* In2Ga3As4P (I-4m2): PET-MAD-S 1.6 (machine-learned potential) Voigt–Reuss–Hill shear modulus 35.16 GPa, Hill Young's modulus EH 88.52 GPa, elastic stiffness c11 113.8 GPa, elastic stiffness c12 23.09 GPa, elastic stiffness c13 45.24 GPa, elastic stiffness c33 95.47 GPa